Simulation summary

According to rev-vdW-DF2//r2SCAN+rVV10, the removal of one surface atom as GeF2(g) on half-OH, half-H terminated Ge(100)-(2×1) surface (one of each per dimer, every OH on the same side of the row) with F in place of 3.1 OH per nm² (A = 1.28 nm² per surface cell) (remark: not checked against measurements; an upper bound; its electronic state is in doubt) has a ΔE_removal at the most favorable site found, with any ligands drawn from the surface of 3.01 eV.
At the RPBE//r2SCAN+rVV10 level, the removal of one surface atom as SiCl4(g) on initially bare Si0.5Ge0.5(100)-p(2×2) with buckled dimers after adsorption of 6.5 Cl per nm² (A = 1.23 nm² per surface cell) (remark: not checked against measurements; an upper bound; one random arrangement of the alloy) shows a ΔE_removal at the most favorable site found, with any ligands drawn from the surface of 1.58 eV.
According to r2SCAN+rVV10, the removal of one surface atom as H2O(g) on initially bare α-Al2O3(1-102), after adsorbing 4.1 HBr per nm² (1.22 nm² cell) (remark: not checked against measurements; an upper bound) has a ΔE_removal at the most favorable site found, with any ligands drawn from the surface of 3.35 eV.
At the RPBE//r2SCAN+rVV10 level, the removal of one surface atom as SiCl(g) on 4H-SiC(0001):H (one H per top Si atom) following adsorption of 3.1 HCl per square nanometre (A = 0.98 nm² per surface cell) (remark: not checked against measurements; a rebuilt layer, which a real surface needn't reach; an upper bound; on the hexagonally stacked one of this polytype's two terraces) shows a ΔE_removal at the most favorable site found, with any ligands drawn from the surface of 7.28 eV.
According to RPBE//r2SCAN+rVV10, the removal of one surface atom as SiO(g) on rearranged form of bare C54-TiSi2(001), after adsorbing 7.7 O per nm² (A = 1.57 nm² per surface cell) (remark: not checked against measurements; a rebuilt layer, which a real surface needn't reach; an upper bound; r2SCAN+rVV10's magnetism here may be an artefact) has a ΔE_removal at the most favorable site found, with any ligands drawn from the surface of 2.77 eV.
At the RPBE//r2SCAN+rVV10 level, the removal of one surface atom as CH2(g) on diamond(100)-(2×1) surface with H on both atoms of every dimer, one each, following adsorption of 4.0 HCl per nm² (A = 1.01 nm² per surface cell) (remark: not checked against measurements; a rebuilt layer, which a real surface needn't reach; an upper bound) shows a ΔE_removal at the most favorable site found, with any ligands drawn from the surface of 5.13 eV.
At the r2SCAN+rVV10 level, the removal of one surface atom as AuCl(g) on Au(111) surface carrying 20.6 adsorbed chlorine atoms per nm², with no termination before adsorption (A = 0.87 nm² per surface cell) (remark: not checked against measurements; a lower structure may exist; a rebuilt layer, which a real surface needn't reach; an upper bound) shows a ΔE_removal at the most favorable site found, with any ligands drawn from the surface of 3.55 eV.
At the rev-vdW-DF2//r2SCAN+rVV10 level, the removal of one surface atom as Ru(g) on Ru(10-10) surface carrying 2.2 adsorbed chlorine atoms per nm², with no termination before adsorption (A = 0.92 nm² per surface cell) (remark: not checked against measurements; an upper bound; its electronic state is in doubt; r2SCAN+rVV10's magnetism here may be an artefact) shows a ΔE_removal at the most favorable site found, with any ligands drawn from the surface of 8.31 eV.
At the r2SCAN+rVV10 level, the removal of one surface atom as ZrF4(g) on hydroxylated (001)-oriented monoclinic ZrO2 with 7.5 bridging OH nm⁻², plus 5.6 adsorbed HF nm⁻² (A = 1.07 nm² per surface cell) (remark: not checked against measurements; a lower structure may exist; a rebuilt layer, which a real surface needn't reach; an upper bound) shows a ΔE_removal at the most favorable site found, with any ligands drawn from the surface of 6.98 eV.
At the rev-vdW-DF2//r2SCAN+rVV10 level, the removal of one surface atom as Co(g) on Co(0001) surface carrying 19.0 adsorbed chlorine atoms per nm², with no termination before adsorption (A = 0.63 nm² per surface cell) (remark: not checked against measurements; a lower structure may exist; a rebuilt layer, which a real surface needn't reach; an upper bound; may include the layer's own relaxation) shows a ΔE_removal at the most favorable site found, with any ligands drawn from the surface of 4.91 eV.
At the r2SCAN+rVV10 level, the removal of one surface atom as HfF4(g) on clean HfN(100) surface after uptake of 19.6 F atoms/nm² (A = 0.81 nm² per surface cell) (remark: not checked against measurements; a rebuilt layer, which a real surface needn't reach; an upper bound; the slab may be too thin) shows a ΔE_removal at the most favorable site found, with any ligands drawn from the surface of 4.32 eV.
According to HSE06//r2SCAN+rVV10, the removal of one surface atom as H2S(g) on 2D MoS2 (one monolayer thick) after uptake of 8.6 H atoms per nm² (A = 1.40 nm² per surface cell) (remark: not checked against measurements; a rebuilt layer, which a real surface needn't reach; an upper bound) has a ΔE_removal at the most favorable site found, with any ligands drawn from the surface of -1.29 eV.